First-principles data

Within harmonic transition-state theory on r2SCAN+rVV10//rev-vdW-DF2, the reaction Hf(NH2)Cp2* → Hf(NH2)(Cp)* + (Cp)* on Hf/N-terminated HfN(100) (remark: the same calculation in rev-vdW-DF2 missed its lab check on barriers) is found to have a log10(k1/s⁻¹), forward step, T = 200 °C of 11.4, a log10(k1/s⁻¹), forward step, T = 300 °C of 11.7, a log10(k1/s⁻¹), forward step, T = 400 °C of 11.8 and a log10(k_rev/s⁻¹) at 300 °C, per site at unit coverages of 7.0.
the reaction Ti(CH3)2(Cp)* → Ti(CH3)2* + (Cp)* on Si/Ti-terminated C54-TiSi2(131) (axes a < b < c) was studied in harmonic transition-state theory on rev-vdW-DF2 (remark: this method missed its lab check on barriers; a much lower path may exist; DFT didn't follow the whole path), where its log10(k1/s⁻¹), forward step, T = 200 °C equals 0.2, its log10(k1/s⁻¹), forward step, T = 300 °C equals 2.5, its log10(k1/s⁻¹), forward step, T = 400 °C equals 4.2 and its log10(k_rev/s⁻¹) at 300 °C, per site at unit coverages equals -3.0.
the surface step CpAlH2(a) → CpAlH(a) + H(a) on a RhAl(110) slab terminated by both Al and Rh was studied in harmonic transition-state theory on r2SCAN+rVV10//rev-vdW-DF2 (remark: the same calculation in rev-vdW-DF2 missed its lab check on barriers; an adsorbate's ring lies on the surface, and has nearly left its metal), where its log10(k1/s⁻¹), forward step, T = 200 °C equals 12.8, its log10(k1/s⁻¹), forward step, T = 300 °C equals 12.8, its log10(k1/s⁻¹), forward step, T = 400 °C equals 12.9 and its log10(k_rev/s⁻¹) at 300 °C, per site at unit coverages equals 12.7.
Within harmonic transition-state theory on RPBE//rev-vdW-DF2, the reaction Ru(C6H6)* → Ru* + C6H6* on Ru(10-11) (remark: an adsorbate's ring lies on the surface, and has nearly left its metal; an earlier saddle may be higher) is found to have a log10(k1/s⁻¹), forward step, T = 200 °C of 11.1, a log10(k1/s⁻¹), forward step, T = 300 °C of 11.4 and a log10(k1/s⁻¹), forward step, T = 400 °C of 11.7.
Within harmonic transition-state theory on RPBE//rev-vdW-DF2, the reaction Mo(C6H6)* + O* → Mo* + cyclo[CH(O)CHCHCHCHCH]* on Mo(110) (remark: an adsorbate's ring lies on the surface, and has nearly left its metal; only an estimate, as no saddle converged) is found to have a log10(kf/s⁻¹) at 200 °C, per site at unit coverages of -9.5, a log10(kf/s⁻¹) at 300 °C, per site at unit coverages of -5.6 and a log10(kf/s⁻¹) at 400 °C, per site at unit coverages of -2.9.
Within harmonic transition-state theory on r2SCAN+rVV10//rev-vdW-DF2, the reaction Ir(CH2CHCH2)3* → Ir(CH2CHCH2)2* + CH2CHCH2* on Ir(211) precovered with 7.7 NH per nm² (1.82 nm² cell) (remark: the same calculation in rev-vdW-DF2 missed its lab check on clean surfaces' barriers; may be too fast, as any rise to the separated fragments isn't counted) is found to have a log10(k1/s⁻¹), forward step, T = 200 °C of 7.9, a log10(k1/s⁻¹), forward step, T = 300 °C of 8.8, a log10(k1/s⁻¹), forward step, T = 400 °C of 9.4 and a log₁₀ of the reaction probability per gas-surface collision at 300 °C, without blocking by the layer of 0.0.
Within harmonic transition-state theory on r2SCAN+rVV10//rev-vdW-DF2, SiBr2CH3* → CH3* + SiBr2* on Si-terminated Mo5Si3(110) (remark: the same calculation in rev-vdW-DF2 missed its lab check on barriers) is found to have a log10(k1/s⁻¹), forward step, T = 200 °C of 0.6, a log10(k1/s⁻¹), forward step, T = 300 °C of 2.7, a log10(k1/s⁻¹), forward step, T = 400 °C of 4.3 and a log10(k_rev/s⁻¹) at 300 °C, per site at unit coverages of 0.8.
Within harmonic transition-state theory on RPBE//rev-vdW-DF2, the reaction NiCp(NO)* → Ni(NO)* + (Cp)* on Al-terminated NiAl(100) (remark: an adsorbate's ring lies on the surface, and has nearly left its metal; it probably has a faster way to split; no saddle, and the path may rise further) is found to have a log10(k1/s⁻¹), forward step, T = 200 °C of 10.6, a log10(k1/s⁻¹), forward step, T = 300 °C of 11.0 and a log10(k1/s⁻¹), forward step, T = 400 °C of 11.3.
Within harmonic transition-state theory on optB88-vdW//rev-vdW-DF2, the reaction MoO(HCl)(NH)* → MoO(NH)* + HCl* on Mo/N-terminated β-Mo2N(001) (remark: the same calculation in rev-vdW-DF2 missed its lab check on barriers; the program warned about an electronic state; no saddle was found on the path) is found to have a log10(k1/s⁻¹), forward step, T = 200 °C of 11.2, a log10(k1/s⁻¹), forward step, T = 300 °C of 11.9, a log10(k1/s⁻¹), forward step, T = 400 °C of 12.4 and a log10(k_rev/s⁻¹) at 300 °C, per site at unit coverages of 10.5.
Within harmonic transition-state theory on r2SCAN+rVV10//rev-vdW-DF2, the reaction SiClN(CH3)2* → N(CH3)2* + SiCl* on Co/Si-terminated CoSi2(110) (remark: the same calculation in rev-vdW-DF2 missed its lab check on barriers) is found to have a log10(k1/s⁻¹), forward step, T = 200 °C of 7.2, a log10(k1/s⁻¹), forward step, T = 300 °C of 8.3, a log10(k1/s⁻¹), forward step, T = 400 °C of 9.0 and a log10(k_rev/s⁻¹) at 300 °C, per site at unit coverages of 0.4.
the surface step CpAlCl2(a) → CpAlCl(a) + Cl(a) on a RuAl(110) slab terminated by both Al and Ru was studied in harmonic transition-state theory on optB88-vdW//rev-vdW-DF2 (remark: the same calculation in rev-vdW-DF2 missed its lab check on barriers; an adsorbate's ring lies on the surface, and has nearly left its metal), where its log10(k1/s⁻¹), forward step, T = 200 °C equals 9.7, its log10(k1/s⁻¹), forward step, T = 300 °C equals 10.4, its log10(k1/s⁻¹), forward step, T = 400 °C equals 10.9 and its log10(k_rev/s⁻¹) at 300 °C, per site at unit coverages equals 13.1.
Within harmonic transition-state theory on RPBE//rev-vdW-DF2, the surface reaction SiHCl3_ad → SiHCl2_ad + Cl_ad on Si-terminated MoSi2(112) (tetragonal phase) in the presence of 19.4 coadsorbed Mo per nm² (cell cross-section 1.24 nm^2) (remark: an adsorbed state may be short-lived; it may split as it lands; no saddle was found on the path; further bonds break past the saddle) is found to have a log10(k1/s⁻¹), forward step, T = 200 °C of 7.6, a log10(k1/s⁻¹), forward step, T = 300 °C of 8.6 and a log10(k1/s⁻¹), forward step, T = 400 °C of 9.3.
Within harmonic transition-state theory on optB88-vdW//rev-vdW-DF2, the reaction Si2Cl6* → 2 SiCl3* on Ni/Si-terminated NiSi(111) precovered with 0.6 iPr-dad per nm² (1.54 nm² cell, iPr-dad: 1,4-diisopropyl-1,4-diazabutadiene) (remark: the same calculation in rev-vdW-DF2 missed its lab check on clean surfaces' barriers; only an estimate, as no saddle converged; may be too fast, as any rise to the separated fragments isn't counted) is found to have a log10(k1/s⁻¹), forward step, T = 200 °C of 7.6, a log10(k1/s⁻¹), forward step, T = 300 °C of 8.4, a log10(k1/s⁻¹), forward step, T = 400 °C of 8.9 and a log₁₀ of the reaction probability per gas-surface collision at 300 °C, without blocking by the layer of -1.4.
the surface step Al(CH3)2* + CuI* → Al(CH3)2I* + Cu* on the Al/Cu-terminated (101) surface of θ-CuAl2 was studied in harmonic transition-state theory on rev-vdW-DF2 (remark: this method missed its lab check on barriers), where its log10(kf/s⁻¹) at 200 °C, per site at unit coverages equals 8.3, its log10(kf/s⁻¹) at 300 °C, per site at unit coverages equals 8.7 and its log10(kf/s⁻¹) at 400 °C, per site at unit coverages equals 9.0.
the reaction Al(N(CH3)2)(dmap)* → Al(dmap)* + N(CH3)2* on Al/Cu-terminated η2-CuAl(001) (axes b < c < a) (dmap: 1-dimethylamino-2-propoxide) was studied in harmonic transition-state theory on r2SCAN+rVV10//rev-vdW-DF2 (remark: the same calculation in rev-vdW-DF2 missed its lab check on barriers), where its log10(k1/s⁻¹), forward step, T = 200 °C equals -0.2, its log10(k1/s⁻¹), forward step, T = 300 °C equals 2.3, its log10(k1/s⁻¹), forward step, T = 400 °C equals 4.0 and its log10(k_rev/s⁻¹) at 300 °C, per site at unit coverages equals 5.8.
the reaction cyclo[CH(SiH3)CHCHCHCH]* → cyclo[CH(SiH2)CHCHCHCH]* + H* on Si-terminated ZrSi2(021) (axes c < a < b) was studied in harmonic transition-state theory on optB88-vdW//rev-vdW-DF2 (remark: the same calculation in rev-vdW-DF2 missed its lab check on barriers; the barrier may be too low, as DFT didn't follow the whole path), where its log10(k1/s⁻¹), forward step, T = 200 °C equals 6.3, its log10(k1/s⁻¹), forward step, T = 300 °C equals 7.3, its log10(k1/s⁻¹), forward step, T = 400 °C equals 8.0, its log10(k_rev/s⁻¹) at 300 °C, per site at unit coverages equals 2.0 and its log10 of the reaction probability per incident gas molecule at 300 °C equals -0.1.
Within harmonic transition-state theory on rev-vdW-DF2, the reaction Cu(Cp)* → Cu* + (Cp)* on Cu(111) (remark: this method missed its lab check on barriers) is found to have a log10(k1/s⁻¹), forward step, T = 200 °C of 7.4, a log10(k1/s⁻¹), forward step, T = 300 °C of 8.2, a log10(k1/s⁻¹), forward step, T = 400 °C of 8.9 and a log10(k_rev/s⁻¹) at 300 °C, per site at unit coverages of 9.6.
the reaction CH2N* → HCN* + H* on Sc/Si-terminated ScSi(010) (axes c < a < b) was studied in harmonic transition-state theory on rev-vdW-DF2 (remark: this method missed its lab check on barriers), where its log10(k1/s⁻¹), forward step, T = 200 °C equals 5.9, its log10(k1/s⁻¹), forward step, T = 300 °C equals 7.1, its log10(k1/s⁻¹), forward step, T = 400 °C equals 7.9 and its log10(k_rev/s⁻¹) at 300 °C, per site at unit coverages equals 7.8.
Within harmonic transition-state theory on RPBE//rev-vdW-DF2, CCHCHCHCO(ads) → CCHCHCHC(ads) + O(ads) on the Pt(111) surface is found to have a log10(k1/s⁻¹), forward step, T = 200 °C of -10.7, a log10(k1/s⁻¹), forward step, T = 300 °C of -6.5, a log10(k1/s⁻¹), forward step, T = 400 °C of -3.6 and a log10(k_rev/s⁻¹) at 300 °C, per site at unit coverages of -0.8.
the conversion of adsorbed CH3 and adsorbed oxygen into adsorbed CH2 and adsorbed OH on Rh(100) was studied in harmonic transition-state theory on rev-vdW-DF2 (remark: this method missed its lab check on barriers), where its log10(kf/s⁻¹) at 200 °C, per site at unit coverages equals 3.2, its log10(kf/s⁻¹) at 300 °C, per site at unit coverages equals 4.8, its log10(kf/s⁻¹) at 400 °C, per site at unit coverages equals 5.8 and its log10(k_rev/s⁻¹) at 300 °C, per site at unit coverages equals 2.8.
MoOCl4* → MoCl4* + O* on Si-terminated Mo3Si(110) with 8.9 Si/nm² preadsorbed (cell cross-section 1.35 nm^2) was studied in harmonic transition-state theory on r2SCAN+rVV10//rev-vdW-DF2 (remark: the same calculation in rev-vdW-DF2 missed its lab check on clean surfaces' barriers; an adsorbed state may be short-lived; it may split as it lands; the surface itself rearranges; only an estimate, as no saddle converged; may be too fast, as any rise to the separated fragments isn't counted), where its log10(k1/s⁻¹), forward step, T = 200 °C equals -3.0, its log10(k1/s⁻¹), forward step, T = 300 °C equals -0.2 and its log10(k1/s⁻¹), forward step, T = 400 °C equals 1.8.
Within harmonic transition-state theory on rev-vdW-DF2, the reaction Hf(CH3O)(MeCp)2(CH3)* → Hf(cyclo[C(CH2)CHCHCHCH])(CH3O)(MeCp)(CH3)* + H* on Si-terminated HfSi(210) (axes b < c < a) (remark: this method missed its lab check on barriers) is found to have a log10(k1/s⁻¹), forward step, T = 200 °C of 3.7, a log10(k1/s⁻¹), forward step, T = 300 °C of 5.3, a log10(k1/s⁻¹), forward step, T = 400 °C of 6.4 and a log10 of the reaction probability per incident gas molecule at 300 °C of -0.3.
the reaction WBr* → W* + Br* on Si-terminated tetragonal WSi2(112) precovered with 14.5 Si per nm² (1.24 nm² cell) was studied in harmonic transition-state theory on rev-vdW-DF2 (remark: this method missed its lab check on clean surfaces' barriers; the surface itself rearranges; the layer rearranges into a lower form than its reference; the barrier may be too high, as the path starts above the reactants' lowest state; the search may have missed a lower arrangement of the layer), where its log10(k1/s⁻¹), forward step, T = 200 °C equals 4.4, its log10(k1/s⁻¹), forward step, T = 300 °C equals 5.8 and its log10(k1/s⁻¹), forward step, T = 400 °C equals 6.7.
Within harmonic transition-state theory on optB88-vdW//rev-vdW-DF2, the reaction Ta(CH3)2(NH2)Cl2* → Ta(CH3)2Cl2* + NH2* on N-terminated ε-TaN(10-11) (remark: the same calculation in rev-vdW-DF2 missed its lab check on barriers; a bond is so stretched that an adsorbate may be little more than its pieces) is found to have a log10(k1/s⁻¹), forward step, T = 200 °C of 10.7, a log10(k1/s⁻¹), forward step, T = 300 °C of 11.1 and a log10(k1/s⁻¹), forward step, T = 400 °C of 11.5.